First-principles data

DFT (PBEsol) predicts that Pt_i in Ge (in the lowest form on its migration path) (remark: the same calculation in r2SCAN missed its lab check) has a lowest eigenvalue of the elastic dipole tensor in charge state 0 (positive for lattice expansion) of 7.3 eV, an intermediate eigenvalue of the elastic dipole tensor in charge state 0 (positive for lattice expansion) of 7.3 eV and an elastic dipole tensor, max. principal value (q = 0, > 0 for expansion) of 7.6 eV. RPBE ΔSCF on r2SCAN+rVV10 geometries gives a Cl atom (in C2H6ClSi; bonded to Si, and to Ir of the surface) of reacted SiMe2Cl2 (split into C2H6ClSi (on Ir) and Cl (on Ir)) on clean (111) surface of iridium (coverage 0.98 per nm²) (remark: not checked against measurements; other products may be lower) a core-level Cl 2p3/2 binding-energy shift (relative to Cl bonded to Si in gaseous SiMe2Cl2, after adding the adsorbate-free surface's work function) of -1.59 eV.